Calculated properties

* cubic perovskite BiGaO3: r²SCAN bulk modulus K 202 GPa
* Ge2Si2WZr3 (Pm, #6): SevenNet-0 (machine-learned potential) bulk modulus K 155 GPa
* BrMgN3Zr2 (P4/mmm, #123), in the unit cell of MgZr2N3I: PBEsol bulk modulus K 72 GPa
* IrPt3Si4 (iridium platinum silicide) (Pm, #6): PBE bulk modulus K 190 GPa
* NaNbS2 (sodium niobium sulfide) (P63/mmc, #194): PET-OMAD-S (machine-learned potential) bulk modulus K 79 GPa
* ordered Sn0.25Si0.25Ge0.5 (P-4m2, #115): optB88-vdW (remark: doubtful: differences from other cells or methods may come from unequal k-meshes, smearings or other settings) bulk modulus K 56 GPa
* Ag4CuNiSn2 (Pm): MACE-MPA-0 (machine-learned potential) bulk modulus K 82 GPa
* ordered Ba0.5Sr0.5Al4 (Cmmm, #65): PBEsol bulk modulus K 55 GPa
* NiZnO2 (nickel zinc oxide) (P1, #1): rigid-ion Morse (force field) (remark: doubtful: it relaxed to a cell whose proportions differ from the given one's by over 8%) bulk modulus K 159 GPa
* Sc2GaN3 (scandium gallium nitride) (P-3m1, #164): PET-MAD-S 1.6 (machine-learned potential) bulk modulus K 219 GPa
* ordered Ga0.2Al0.8P (R3m, #160): PET-OMat-S (machine-learned potential) bulk modulus K 81 GPa
* As2Ga3Sb (Imm2, #44), in the unit cell of In3As2Sb: PET-OMat-S (machine-learned potential) bulk modulus K 17 GPa
* BaSrCr2O6 (barium strontium chromium oxide) (Fm-3m, #225): PET-OMat-S (machine-learned potential) (remark: not the ground state) bulk modulus K 148 GPa
* Pb3S2Se (P-3m1, #164): MACE-MPA-0 (machine-learned potential) bulk modulus K 47 GPa
* HfWB (P3m1): PBEsol bulk modulus K 202 GPa
* MgO6SiSnZn (R3, #146): MACE-MPA-0 (machine-learned potential) bulk modulus K 156 GPa
* Sc3Ga2N5 (C2/m): MACE-MPA-0 (machine-learned potential) bulk modulus K 197 GPa
* ZrMoGeSi3 (Amm2): PET-MAD-S 1.6 (machine-learned potential) bulk modulus K 144 GPa
* H2CdGeO4 (Pm): PBEsol bulk modulus K 138 GPa
* Ba2RuSnO6 (barium ruthenium tin oxide) (P4/mmm, #123): MACE-MPA-0 (machine-learned potential) bulk modulus K 137 GPa
* intermetallic YBi (Fm-3m, #225), in the unit cell of YSb: optB86b-vdW bulk modulus K 73 GPa
* intermetallic IrNi2Cu2 (R-3m, #166): PET-OMat-S (machine-learned potential) bulk modulus K 192 GPa
* RbKSe3 (rubidium potassium selenide) (Cmc21, #36): MACE-MPA-0 (machine-learned potential) bulk modulus K 14 GPa
* HfSSe (P2/m, #10): PBE+D3(BJ) bulk modulus K 38 GPa
* rock-salt AgCl (Fm-3m, #225): PBEsol bulk modulus K 57 GPa [experiment: bulk modulus = 43.4 GPa (295 K, derived from single-crystal elastic constants)]
* CdSe3Te4Zn6 (R3m, #160): Stillinger-Weber (force field) bulk modulus K 64 GPa
* TiNbC2 (titanium niobium carbide) (P4/mmm, #123): PBEsol bulk modulus K 296 GPa
* Mo2CrN3 (molybdenum chromium nitride) (R-3, #148): MACE-MPA-0 (machine-learned potential) bulk modulus K 404 GPa
* Mn3Co6Ga2Ge (manganese cobalt gallium germanide) (P-3m1, #164): MACE-MPA-0 (machine-learned potential) bulk modulus K 177 GPa
* ZrRuN2 (P4/mmm): MACE-MPA-0 (machine-learned potential) bulk modulus K 278 GPa
* rutile NbO2: PBE bulk modulus K 235 GPa [experiment: NbO2 (I41/a): bulk modulus = 235 GPa]
* 4H-Ag (P63/mmc), started as P63/mmc: EAM (force field) bulk modulus K 104 GPa [experiment: Ag (fcc, Fm-3m): bulk modulus = 100 GPa (commercial purity)]